Task: estimate the rev-vdW-DF2 result for PbSi4C2Ge3 (R3m) (+1.2% biaxial strain in the (0001) plane).
Answer: cell volume per atom 17.9 Å³ per atom

Q: What does DFT-PBEsol give for PbHgZn6S8 (P3m1) (on the lattice of CdHgZn6S8)?
A: The directional harmonic mean hole mass ⟨1/mh*⟩⁻¹ is 0.485 m_0.

Task: estimate the GW (G0W0@PBE) result for Al2PSb (R3m) (-3% uniaxial strain along [0001]).
Answer: calculated bandgap energy 1.14 eV

Task: estimate the HSE06@PBE result for a two-dimensional structure of germanium monoselenide (GeSe) (+2.4% uniaxial strain along a shortest lattice vector, other dimensions held).
Answer: calculated minimum direct energy gap 1.348 eV

Task: estimate the DFT-PBE result for GeSi4 (R3m, rhombohedral) (-2% uniaxial strain along [0001]).
Answer: calculated bandgap energy 0.42 eV
In experiments on Si0.8Ge0.2 (alloy, amorphous), the optical gap is 1.62 eV (film, hydrogenated (a-Si1-xGex:H), glow discharge).

Q: What does DFT-PBEsol give for TiCoSi (Pnma, orthorhombic)?
A: The N(E) within ~0.4 eV of EF is 0.785 states/eV per atom.

Task: estimate the DFT-PBE result for a two-dimensional structure of ScSb3Se2Te4 (+2.4% uniaxial strain in its plane, at right angles to a shortest lattice vector).
Answer: cell length a 4.147 angstrom, b-axis lattice constant 7.530 angstrom, average nearest-neighbor distance 2.839 angstrom, vertical distance between the top and bottom atoms 7.002 angstrom, min. Te–1NN distance 2.863 angstrom and maximum first-shell bond length around tellurium 3.196 angstrom

Task: estimate the DFT-r2SCAN result for Nb3Mo4 (C2/m, monoclinic).
Answer: formation energy per atom -0.13 eV/atom

Q: What does PBE0@PBE give for hexagonal gallium(III) nitride (+1.5% biaxial strain in the (0001) plane, other dimensions held)?
A: The calculated minimum direct energy gap is 3.332 eV.
In experiments on unstrained GaN (hexagonal, P63mc), the band gap is 3.4 eV.

Task: estimate the DFT-PBE result for a two-dimensional structure of SnPt3S2Se6 (+1.6% uniaxial strain along a shortest lattice vector, other dimensions held).
Answer: electron affinity 4.56 eV

Task: estimate the GFN1-xTB (tight binding) result for Ga2InAlP4 (P3m1, trigonal) (P3m1 order with 30% unlike pairs).
Answer: energy difference ΔE with respect to the P3m1 arrangement having 40% dissimilar-atom pairs -7.553 meV per atom

Q: What does PET-OMat-S (machine-learned potential) give for Hf2Zr2C3N (R-3m) (-2.4% biaxial strain in the (0001) plane)?
A: The E_strain is 23.26 meV per atom and the mean biaxial stress (tension positive) is -12.74 GPa.

Task: estimate the DFT (LDA) result for TaMo (I41/amd, tetragonal) (remark: doubtful: it includes the strain energy of another functional's geometry).
Answer: formation energy per atom -0.07 eV/atom

Q: What does DFT-PBE give for K2NaScF6 (P4/mmm, tetragonal) (+1.6% biaxial strain in the (110) plane) (remark: doubtful)?
A: The electron effective mass is 4.71 m_0.

Q: What does optB88-vdW give for HfTiS4 (P-3m1, trigonal) (+2% biaxial strain in the (0001) plane)?
A: The calculated bandgap energy is 0.34 eV.

Task: estimate the vdW-DF-cx result for WMo (Cmme, orthorhombic).
Answer: cell volume per atom 15.7 Å³ per atom

Task: estimate the DFT (LDA) result for praseodymium oxyselenide (Pr2O2Se) (P-3m1, trigonal).
Answer: N(E) within ~0.2 eV of EF 3.752 states/eV per atom, spin polarisation in the vicinity of the Fermi level 100 % and max. atomic spin moment ms 1.924 Bohr magnetons

Q: What does DFT-PBE give for a two-dimensional structure of GeNBr (on the lattice of SnNBr)?
A: The IP is 6.95 eV.

Q: What does DFT-PBEsol give for In3ScO6 (R32, rhombohedral)?
A: The electron effective mass is 0.25 m_0.

Task: estimate the DFT-PBE result for alpha-tungsten diphosphide (+1.2% uniaxial strain along [001]).
Answer: N(E) within ~0.2 eV of EF 0.280 states/eV per atom, E_strain 1.855 meV per atom and axial stress under uniaxial loading (tensile positive) 3.476 GPa

Task: estimate the DFT-r2SCAN result for Au (Fm-3m) (at 8 GPa).
Answer: N(E) within ~0.2 eV of EF 0.258 states/eV per atom, ⟨vF⟩ 14.56 10⁵ m/s, polarization-averaged intraband plasma energy 9.456 eV and orientation-averaged ρλ product 8.126 10⁻¹⁶ Ω m²
Experimentally, Au (Fm-3m) at ambient pressure has a plasma energy of 8.7 eV.

Task: estimate the DFT (LDA) result for HfWO5 (Pmn21, orthorhombic) (-0.5% biaxial strain in the (010) plane).
Answer: cell volume per atom 13.7 Å³ per atom

Task: estimate the DFT-HSE06 result for Sr2GaBiO6 (Fm-3m) (on the lattice of Sr2GaTaO6).
Answer: calculated minimum direct energy gap 1.629 eV

Task: estimate the HSEsol result for NaCuNb2O6 (R3, rhombohedral).
Answer: calculated minimum direct energy gap 2.032 eV